Computed values

plutonium triiodide [No. 63] | optPBE-vdW | largest spin moment on one atom 5.139 μB